First-principles data

trigonal NbVCAs [P-3m1] was studied in r2SCAN meta-GGA, where its ε″ (interband, 0.5 eV) equals 36, its ε″ (interband, 0.75 eV) equals 44, its ε″ (interband, 1 eV) equals 49, its ε″ (interband, 1.25 eV) equals 34, its ε″ (interband, 1.5 eV) equals 28 and its ε″ (interband, 2 eV) equals 20.

Within r2SCAN meta-GGA, rhombohedral CuSc2SeS3 [R-3m] is found to have a spectral extent of optical hyperbolicity of 0.00 eV and a mean imaginary dielectric constant ε₂ due to interband transitions at wavelengths of 800 to 2500 nm of 7.7.

rhombohedral K2BiCu3F12 [R-3m] was studied in r2SCAN meta-GGA, where its saturation magnetization equals 0.18 T and its spin polarisation at the Fermi level equals -100 %.

Within r2SCAN meta-GGA, tetragonal Sc2CoAu [P4/mmm] is found to have a C_abs/V of a small sphere in water (400–700 nm) of 17 μm²/μm³ and a C_abs/V of a small sphere in water (700–1350 nm) of 9.8 μm²/μm³.